DFT results

Formula; Symmetry; Case; Functional; Strain normal to the (0001) plane [%]
hafnium ditelluride; P-3m1, no. 164; +3.6% (0001) biaxial strain; PBE+D3(BJ); -1.679
MoWS3Se; P3m1, no. 156; -0.5% (0001) biaxial strain; PBE+D3(BJ); 0.178